Within r2SCAN+rVV10, Ca2Pb3Sn3 [P-4m2, no. 115] (-0.75% isotropic strain within the (001) plane) (remark: doubtful) is found to have an electronic DOS in a window of about ±0.2 eV centered on the Fermi energy of 0.400 states/eV per atom. gold (Au) [I4/mmm, no. 139] was studied in r2SCAN, where its electronic DOS in a window of about ±0.2 eV centered on the Fermi energy equals 0.259 states/eV per atom and its average band velocity magnitude at E_F equals 14.87 10⁵ m/s. BaBiFeO6Sr [F-43m, no. 216] (6 GPa) was studied in optB86b-vdW (remark: not the ground state; doubtful), where its electronic DOS in a window of about ±0.2 eV centered on the Fermi energy equals 0.254 states/eV per atom and its spin polarization near the Fermi level equals -81.70 %. NbSe5Ta [Amm2, no. 38] (1 GPa) was studied in PBEsol, where its electronic DOS in a window of about ±0.2 eV centered on the Fermi energy equals 0.581 states/eV per atom. Within PBEsol, C2NbTi [R-3m, no. 166] is found to have an electronic DOS in a window of about ±0.2 eV centered on the Fermi energy of 0.318 states/eV per atom and an average band velocity magnitude at E_F of 6.101 10⁵ m/s. rock-salt VC [Fm-3m] was studied in AM05, where its electronic DOS in a window of about ±0.2 eV centered on the Fermi energy equals 0.534 states/eV per atom, its average band velocity magnitude at E_F equals 4.882 10⁵ m/s, its Voigt–Reuss–Hill shear modulus equals 230.9 GPa, its E_Hill equals 562.0 GPa, its elastic stiffness coefficient c11 equals 716.8 GPa and its elastic stiffness coefficient c12 equals 138.4 GPa. Experiment gives VC (Fm-3m) a shear modulus of 157 GPa (298 K) and a Young's modulus of 422 GPa. Within PBEsol, InNi [P3m1, no. 156] (keeping the AgIn lattice) (remark: doubtful) is found to have an electronic DOS in a window of about ±0.2 eV centered on the Fermi energy of 1.204 states/eV per atom and an average band velocity magnitude at E_F of 2.332 10⁵ m/s. Within PBEsol, Hf2N5V3 [R-3m, no. 166] (-0.8% isotropic strain within the (0001) plane) is found to have an electronic DOS in a window of about ±0.2 eV centered on the Fermi energy of 0.638 states/eV per atom and a mean in-plane normal stress in the tension-positive convention of -4.139 GPa. Within RPBE+D3, zinc-blende gallium bismide [F-43m, no. 216] is found to have an electronic DOS in a window of about ±0.2 eV centered on the Fermi energy of 0.109 states/eV per atom, a Voigt–Reuss–Hill shear modulus of 20.16 GPa, an E_Hill of 51.48 GPa, an elastic stiffness coefficient c11 of 55.62 GPa, an elastic stiffness coefficient c12 of 29.82 GPa and an elastic stiffness coefficient c44 of 27.20 GPa. AlCu [R-3m, no. 166] was studied in r2SCAN, where its electronic DOS in a window of about ±0.2 eV centered on the Fermi energy equals 0.294 states/eV per atom and its average band velocity magnitude at E_F equals 9.709 10⁵ m/s. Within PBEsol, MgCuBi [F-43m] (on the lattice of MgCuSn) is found to have an electronic DOS in a window of about ±0.2 eV centered on the Fermi energy of 0.167 states/eV per atom, an average band velocity magnitude at E_F of 8.061 10⁵ m/s, an intraband plasma frequency ω_p (isotropic average) of 3.784 eV and a bulk resistivity × MFP, directional mean of 28.64 10⁻¹⁶ Ω m². barium iron tantalate (Ba2FeTaO6) [P4/mmm, no. 123] (biaxially strained by -3% in the (001) plane, cell otherwise fixed) was studied in rev-vdW-DF2+U (remark: not the ground state), where its electronic DOS in a window of about ±0.2 eV centered on the Fermi energy equals 0.051 states/eV per atom, its spin polarization near the Fermi level equals -21.67 % and its maximum site-projected spin moment equals 4.283 μB. Ni3PtSi4 [Pm, no. 6] (5 GPa) was studied in PBE, where its electronic DOS in a window of about ±0.2 eV centered on the Fermi energy equals 0.286 states/eV per atom. Cd2STe [R-3m] was studied in SCAN, where its electronic DOS in a window of about ±0.2 eV centered on the Fermi energy equals 0.216 states/eV per atom and its average band velocity magnitude at E_F equals 5.230 10⁵ m/s. AgAuBi2 [Immm] (on the lattice of AgInBi2) was studied in SCAN, where its electronic DOS in a window of about ±0.2 eV centered on the Fermi energy equals 0.473 states/eV per atom and its average band velocity magnitude at E_F equals 7.854 10⁵ m/s. Within optB88-vdW, Cd2MgTe5Zn2 [C2/m, no. 12] is found to have an electronic DOS in a window of about ±0.2 eV centered on the Fermi energy of 0.425 states/eV per atom.